Computed values

We ran r2SCAN with hybrid band edges on a-Si0.8Zr0.2O2 on WSe2 monolayer (remark: a learned potential made the glass; this method failed its lab check) and found that its CBO (Si0.8Zr0.2O2 − WSe2) is 2.166 eV and its VBO (WSe2 − Si0.8Zr0.2O2) is 5.052 eV.

We ran r2SCAN+rVV10 with HSE06 band edges on a film of fcc Ni(100) on orthorhombic GeAsSe(001) (remark: this method failed a lab check: a barrier's change between two metals on one substrate) and found that its barrier height Φ_Bn is 1.26 eV and its barrier height Φ_Bp is 1.01 eV.

When Zr2Cu on AlGaN2(0001) is calculated with r2SCAN with HSE06 band edges (remark: this method failed its lab check), the barrier height Φ_Bn is 1.54 eV and the barrier height Φ_Bp is 2.65 eV.

We ran r2SCAN with HSE06 band edges on C49-TiSi2 on Ge(110) and found that its barrier height Φ_Bn is 0.56 eV and its barrier height Φ_Bp is 0.10 eV.

We ran r2SCAN with hybrid band edges on a-Hf0.6Y0.4O1.8 on Si (remark: a learned potential made the glass; this method failed its lab check) and found that its CBO (Hf0.6Y0.4O1.8 − Si) is 1.60 eV and its VBO (Si − Hf0.6Y0.4O1.8) is 3.505 eV.

We ran r2SCAN with HSE06 band edges on TiGe2 on 3C-SiC(100) (remark: this method failed its lab check) and found that its barrier height Φ_Bn is 0.40 eV and its barrier height Φ_Bp is 1.82 eV.

We ran DFT (r2SCAN) on C_As substitutional defect at the interface between Pt(001) and GaAs(001) (1.56·10¹⁴ at./cm²) (remark: an idealized interface; this method failed its lab check on Si and Ge) and found that its barrier height for electrons (Φ_B,n) is 0.74 eV and its p-type Schottky barrier height is 0.22 eV.

We ran r2SCAN+rVV10 with HSE06 band edges on a film of cubic V3Ge(100) on trigonal GeO2(10-11) (remark: this method failed a lab check: a barrier's change between two metals on one substrate) and found that its barrier height Φ_Bn is 0.40 eV and its barrier height Φ_Bp is 5.03 eV.

We ran hybrid DFT (HSE06) on Sc substituting for W at the WSi2(110)/Si(001) interface (1.12·10¹⁴ at./cm²) (remark: another sort of site lies lower; a lone dopant may differ; an idealized interface; the same calculation in r2SCAN failed its lab check) and found that its barrier height for electrons (Φ_B,n) is 0.85 eV and its p-type Schottky barrier height is 0.30 eV.

We ran r2SCAN+rVV10 with HSE06 band edges on a film of TiSi2(010) [Cmcm] on monoclinic ScNbO4(010) (remark: this method failed a lab check: a barrier's change between two metals on one substrate) and found that its barrier height Φ_Bn is 0.59 eV and its barrier height Φ_Bp is 4.54 eV.

We ran DFT (r2SCAN) on Zr in place of Co at the interface of CoSi2(001) on Si(001), with half a plane of Co (1.69×10¹⁴ per cm²) (remark: another sort of site lies lower; a lone dopant may differ; an idealized interface; this method failed its lab check) and found that its barrier height for electrons (Φ_B,n) is 0.13 eV and its p-type Schottky barrier height is 0.65 eV.

When substitutional B on the Si site at the C54-TiSi2(111)/Si(001) interface (1.12·10¹⁴ at./cm²) is calculated with hybrid DFT (HSE06) (remark: another sort of site lies lower; a lone dopant may differ; an idealized interface; the same calculation in r2SCAN failed its lab check), the barrier height for electrons (Φ_B,n) is 0.58 eV and the p-type Schottky barrier height is 0.57 eV.

When Fm-3m NbN(100) on Fm-3m K2O(111) is calculated with r2SCAN+rVV10 with HSE06 band edges (remark: this method failed a lab check: a barrier's change between two metals on one substrate), the barrier height Φ_Bn is 2.46 eV and the barrier height Φ_Bp is 0.76 eV.

When a film of tetragonal TiGa3(001) on orthorhombic K2Se3(010) is calculated with r2SCAN+rVV10 with HSE06 band edges (remark: this method failed a lab check: a barrier's change between two metals on one substrate), the barrier height Φ_Bn is 0.19 eV and the barrier height Φ_Bp is 1.29 eV.

When a film of tetragonal MoSi2(001) on orthorhombic GdScO3(001) is calculated with r2SCAN+rVV10 with HSE06 band edges (remark: this method failed a lab check: a barrier's change between two metals on one substrate; 4f levels left out), the barrier height Φ_Bn is 2.41 eV and the barrier height Φ_Bp is 3.87 eV.

When VCoSi on c-BN(001) is calculated with r2SCAN with HSE06 band edges (remark: this method failed its lab check), the barrier height Φ_Bn is 3.07 eV and the barrier height Φ_Bp is 2.71 eV.

We ran r2SCAN with HSE06 band edges on Ag on InAlP2(110) (remark: this method failed a lab check: a barrier's change between two contacts on one III–V crystal; this method failed a lab check: a barrier's change between two nitrides or other such compounds on Si or Ge) and found that its barrier height Φ_Bn is 1.41 eV and its barrier height Φ_Bp is 0.83 eV.

When a-AlBO3 on InGaP2 is calculated with r2SCAN with hybrid band edges (remark: a learned potential made the glass; this method failed its lab check), the CBO (AlBO3 − InGaP2) is 3.414 eV and the VBO (InGaP2 − AlBO3) is 3.325 eV.

We ran r2SCAN with HSE06 band edges on Be on GaN(0001) (remark: this method failed its lab check) and found that its barrier height Φ_Bn is 1.16 eV and its barrier height Φ_Bp is 2.00 eV.

We ran r2SCAN+rVV10 with HSE06 band edges on a film of tetragonal Ta3B2(100) on tetragonal La2O2Te(101) (remark: this method failed a lab check: a barrier's change between two metals on one substrate) and found that its barrier height Φ_Bn is 1.19 eV and its barrier height Φ_Bp is 1.42 eV.

When P213 CoSi(100) on P-3m1 SrZn2As2(0001) is calculated with r2SCAN+rVV10 with HSE06 band edges (remark: this method failed a lab check: a barrier's change between two metals on one substrate), the barrier height Φ_Bn is 0.66 eV and the barrier height Φ_Bp is 0.42 eV.

When a film of trigonal Ti6O(0001) on trigonal SnS2(0001) is calculated with r2SCAN+rVV10 with HSE06 band edges (remark: this method failed a lab check: a barrier's change between two metals on one substrate), the barrier height Φ_Bn is 0.58 eV and the barrier height Φ_Bp is 1.70 eV.

We ran r2SCAN with hybrid band edges on a-La0.8Al0.2O1.5 on Ge (remark: a learned potential made the glass; this method failed its lab check) and found that its CBO (La0.8Al0.2O1.5 − Ge) is 2.79 eV and its VBO (Ge − La0.8Al0.2O1.5) is 2.079 eV.

We ran r2SCAN+rVV10 with HSE06 band edges on CuAu(101) on Al2O3(11−20) (corundum structure) and found that its barrier height Φ_Bn is 3.51 eV.

When TiAl2 on β-Ga2O3(100) is calculated with r2SCAN with HSE06 band edges (remark: this method failed its lab check), the barrier height Φ_Bn is 0.00 eV and the barrier height Φ_Bp is 4.18 eV.

When Rh2P on 4H-SiC(000-1) is calculated with r2SCAN with HSE06 band edges (remark: this method failed its lab check), the barrier height Φ_Bn is 1.16 eV and the barrier height Φ_Bp is 1.97 eV.

When NiSi on Si(111), with interfacial P is calculated with r2SCAN with HSE06 band edges (remark: this method failed its lab check), the barrier height Φ_Bn is 0.44 eV and the barrier height Φ_Bp is 0.68 eV.

When Ru(0001) on NaCl(110) (rock salt structure) is calculated with r2SCAN+rVV10 with HSE06 band edges, the barrier height Φ_Bn is 2.63 eV.

We ran r2SCAN with HSE06 band edges on TiPt8 on InGaAs2(001) (remark: this method failed its lab check) and found that its barrier height Φ_Bn is -0.11 eV and its barrier height Φ_Bp is 0.63 eV.

We ran r2SCAN+rVV10 with HSE06 band edges on the shcherbinaite-structured V2O5(001)/Ni(111) interface and found that its barrier height Φ_Bn is 0.52 eV.

We ran r2SCAN with HSE06 band edges on Nb3Ga2 on 3C-SiC(110) (remark: this method failed its lab check) and found that its barrier height Φ_Bn is 0.53 eV and its barrier height Φ_Bp is 1.69 eV.

We ran r2SCAN+rVV10 with HSE06 band edges on In(101) on Na2O(111) (antifluorite structure) and found that its barrier height Φ_Bn is 1.74 eV.